Q: What does HSE give for copper magnesium vanadium oxide (CuMg4V2O10) in #1?
A: The calculated electronic band gap is 2.64 eV.

Task: estimate the r²SCAN result for pyroxene-type BiGaO3.
Answer: volumetric mass density 7.79 g/cm3, energy above the lowest-energy combination of other phases 16 meV atom⁻¹ and E_coh 4.41 eV per atom

Q: What does r2SCAN+rVV10 give for AuTaSbS5 in P-1?
A: The calculated electronic band gap is 0.00 eV.

Task: estimate the r2SCAN+U result for SrMnSi2O6 in I4/m.
Answer: maximum local magnetic moment 4.08 μ_B, magnetization 0.00 T and ferromagnetic stabilization energy relative to the lowest competing magnetic order -39.6 meV per magnetic atom

Task: estimate the r²SCAN result for Co2MnO5(OH) in #31.
Answer: shear modulus 145 GPa and E 358 GPa

Task: estimate the r²SCAN result for Th2TcFe intermetallic in #38.
Answer: E_f 0.04 eV per atom

Q: What does r²SCAN give for NiO (nickel(II) oxide) in #225?
A: The volumetric mass density is 6.88 g/cm3, the energy above the lowest-energy combination of other phases is -60 meV atom⁻¹ and the E_coh is 4.91 eV per atom.
In the lab, it shows a density of 6.67 g/cm³ (bunsenite) and a cohesive energy of 219 kcal/mol.

Task: estimate the r²SCAN result for the (01-15) surface plane of zinc gallium nitride (Zn3GaN3) in #160.
Answer: E_surf 1.35 J m-2